Simulation summary

At the r²SCAN level, Zr6Ir7Ga16 (#225) shows a permittivity at 633 nm (ε1) of 11 and a permittivity at 633 nm (ε2) of 21.

At the r²SCAN level, TaFeSi (#189) shows a calculated band gap of 0.0 eV.

At the r²SCAN level, Li2Tm3Ge3 (#63) shows a states at the Fermi level of 0.22 per eV per atom.

At the r2SCAN+rVV10 level, Rb2CaCdAs2 (#115) shows a formation energy of -0.8 eV/atom.